With r²SCAN disordered spins, mean field, we obtain for La5Mn4Si4H6 in I4/mmm (transition: Néel) a mean-field Néel temperature from disordered spins of 1119 K. With r²SCAN disordered spins, mean field, we obtain for zinc-blende CoO (transition: Néel) a mean-field Néel temperature from disordered spins of 248 K.